At the DFT-r2SCAN level, the (0 0 1) face of Na₅InS₄ (space group P2₁/m) shows a surface energy per unit area of 0.35 J/m2.
At the r2SCAN+rVV10 level, the (1 1 1̄) face of ordered CdSiAs₀.₅P₁.₅ (space group C2) shows an electron affinity at the semilocal level of 4.01 eV and an ionization energy (IE) calculated with a semilocal XC functional of 5.47 eV.
At the DFT-r2SCAN level, ZrTi2Ga4 (space group I4/mmm) shows a magnetic moment per atom of 0.00 μ_B/atom.
According to DFT-r2SCAN, the (10-14) surface of SrGaGe (space group P63/mmc) has a workfunction of 3.45 eV.
At the DFT-r2SCAN level, TaNb2O6 (space group P21/c) shows a calculated energy gap of 0.11 eV.
According to DFT-r2SCAN, Ti₈Pd₃₀Hg₂C (space group I4/mmm) (spin-restricted) has a calculated energy gap of 0.00 eV.
According to DFT-r2SCAN, La₁₅LuSi₂₄O₇₂ (space group P1) has a calculated energy gap of 4.91 eV.
According to DFT-r2SCAN, a neutral vacancy on the aluminum sublattice (V(Al)) in Y₃Ag₄Al₄ (space group Immm) (Al-rich) has an energy of formation of 1.23 eV.
According to r2SCAN+U, RuMo₇(P₂O₇)₈ (space group P1̄) has a formation energy per atom of -2.30 eV atom⁻¹.
According to DFT-r2SCAN, the (1 0 0) face of TbFeSi₂ (space group P2₁/m) (alternative slab cut) has a surface energy per unit area of 1.54 J/m2.
At the DFT-PBEsol level, a neutral Nb vacancy in NbNiGe (space group Pnma) (Nb-rich) shows an energy of formation of 2.35 eV.
At the DFT-r2SCAN level, Pd5Ge2 (space group C2/c) shows a crystallographic density Dx of 10.46 g cm⁻³, a formation energy with respect to competing phases of 49 meV per atom, a cohesive energy of 4.47 eV atom⁻¹ and a N(EF) of 0.30 per eV per atom.